DFT results

At the r2SCAN+rVV10 level, RbYMgTe3 (space group Cmcm) shows an occupied Te 5p band centre relative to the VBM of -1.64 eV.
According to r2SCAN+rVV10, CsUH2Br8 (space group P-1) has an occupied H 1s band centre relative to the VBM of -5.08 eV, an electron occupation of the 4p subshell per bromine atom of 5.2 and an occupied Br 4p band centre relative to the VBM of -1.69 eV.
According to r2SCAN+U, AgCuScCl6 (space group C2/c) has an occupied Cl 3p band centre relative to the VBM of -2.61 eV.
At the r2SCAN+rVV10 level, SrIn2As2 (space group P21/m) shows an occupied As 4p band centre relative to the VBM of -2.70 eV.
At the r²SCAN level, CuCoSiS4 (space group Imma) shows an occupied S 3p band centre relative to the VBM of -4.18 eV.
At the r²SCAN level, Tl2ScNb6Cl18 (space group R-3) shows an occupied Nb 4d band centre relative to the VBM of -3.59 eV, an electron occupation of the 3p subshell per chlorine atom of 5.4 and an occupied Cl 3p band centre relative to the VBM of -5.25 eV.
According to r2SCAN+rVV10, Rb2TlGeBr5 (space group Cmc21) has an occupied Ge 4s band centre relative to the VBM of -6.68 eV, an electron occupation of the 4p subshell per germanium atom of 1.7, an electron occupation of the 4p subshell per bromine atom of 5.5 and an occupied Br 4p band centre relative to the VBM of -2.37 eV.
At the r2SCAN+rVV10 level, Ba2SnAsP (space group P21/m) shows an occupied As 4s band centre relative to the VBM of -9.88 eV, an electron occupation of the 4p subshell per arsenic atom of 4.5, an occupied As 4p band centre relative to the VBM of -1.69 eV, an electron occupation of the 3p subshell per phosphorus atom of 4.2 and an occupied P 3p band centre relative to the VBM of -2.33 eV.
According to r2SCAN+rVV10, Tl3AcU2Te6 (space group C2/m) has an occupied Te 5p band centre relative to the VBM of -2.70 eV.
According to r2SCAN+rVV10, Rb3TlAu6Se5 (space group P31m) has an occupied Au 5d band centre relative to the VBM of -3.07 eV, an electron occupation of the 4p subshell per selenium atom of 4.7 and an occupied Se 4p band centre relative to the VBM of -2.49 eV.
At the r²SCAN level, ternary skutterudite Rh2Ge3S3 shows an occupied S 3p band centre relative to the VBM of -4.46 eV.
At the r2SCAN+rVV10 level, GeSbSe (space group Pnna) shows an occupied Sb 5p band centre relative to the VBM of -2.29 eV, an electron occupation of the 4p subshell per selenium atom of 4.4 and an occupied Se 4p band centre relative to the VBM of -2.39 eV.
According to r2SCAN+rVV10, K3Cr2P3S12 (space group P21/c) has an occupied S 3p band centre relative to the VBM of -2.44 eV.
At the r2SCAN+rVV10 level, Cs2SrPaSe4 (space group P2/m) shows an occupied Se 4p band centre relative to the VBM of -2.65 eV.
At the r2SCAN+rVV10 level, Rb5InI6 (space group C2/m) shows an occupied I 5p band centre relative to the VBM of -1.43 eV.
According to r2SCAN+rVV10, RbAgNbBr6 (space group P-31c) has an occupied Br 4p band centre relative to the VBM of -3.25 eV.
At the r2SCAN+rVV10 level, Fr2CuAsCl6 (space group Fm-3m) shows an occupied Cl 3p band centre relative to the VBM of -3.47 eV.
According to r²SCAN, BaNiScS3 (space group P-1) has an occupied S 3p band centre relative to the VBM of -3.53 eV.
According to r2SCAN+rVV10, As2SeS2 (space group R-3m) has an occupied S 3p band centre relative to the VBM of -3.22 eV.
At the r²SCAN level, Cu2InGaSe4 (space group I-4) shows an occupied Ga 4s band centre relative to the VBM of -7.81 eV, an electron occupation of the 4p subshell per gallium atom of 1.7, an electron occupation of the 4p subshell per selenium atom of 4.6 and an occupied Se 4p band centre relative to the VBM of -3.75 eV.
At the r2SCAN+rVV10 level, Tl2TcBr4Cl2 (space group C2/m) shows an occupied Br 4p band centre relative to the VBM of -1.85 eV, an electron occupation of the 3p subshell per chlorine atom of 5.4 and an occupied Cl 3p band centre relative to the VBM of -2.32 eV.
According to r2SCAN+rVV10, Rb4GaBr7 (space group C2) has an occupied Br 4p band centre relative to the VBM of -1.43 eV.
At the r2SCAN+rVV10 level, RbZnScCl6 (space group P-31c) shows an occupied Cl 3p band centre relative to the VBM of -1.30 eV.
At the r2SCAN+rVV10 level, potassium hexachlorotellurate(IV) (space group P21/c) shows an occupied Cl 3p band centre relative to the VBM of -2.08 eV.